hexagonal ordered WSe0.5S1.5 [P-6m2], hole carriers | r2SCAN + SOC (remark: The undoped crystal's own electrons and holes change the coefficient by 10 μV/K or more up to 10¹⁸ per cm³ at 900 K, and the second set's often at heavier doping and lower temperature too. Those values hang on the gap, and on giving electrons and holes the same relaxation time. r2SCAN usually makes a gap too narrow. HSE06 gives these bands a gap of 1.14 eV) | max. power factor/τ (Seebeck magnitude ≥ 100 μV/K, T = 300 K) 2.2 ×10¹⁰ W/(m K² s) | max. power factor/τ (Seebeck magnitude ≥ 100 μV/K, T = 600 K) 7.6 ×10¹⁰ W/(m K² s) | max. power factor/τ (Seebeck magnitude ≥ 100 μV/K, T = 900 K) 16 ×10¹⁰ W/(m K² s)
beta-barium tetraborate, hole carriers | r2SCAN + SOC | (S²σ/τ)_max at T = 600 K 18 ×10¹⁰ W/(m K² s) | (S²σ/τ)_max at T = 900 K 20 ×10¹⁰ W/(m K² s)
CdIn4Sb4Se [R3m], electrons | HSE06 + SOC | max. power factor/τ (Seebeck magnitude ≥ 100 μV/K, T = 600 K) 1.6 ×10¹⁰ W/(m K² s) | max. power factor/τ (Seebeck magnitude ≥ 100 μV/K, T = 900 K) 3.6 ×10¹⁰ W/(m K² s)
Na2TeO4 [Pbcn], holes | HSE06 + SOC (remark: The holes are so heavy that they may hop rather than move in bands, which the calculation assumes) | (S²σ/τ)_max at room temperature 7.3 ×10¹⁰ W/(m K² s) | (S²σ/τ)_max at T = 600 K 8.0 ×10¹⁰ W/(m K² s) | (S²σ/τ)_max at T = 900 K 6.5 ×10¹⁰ W/(m K² s)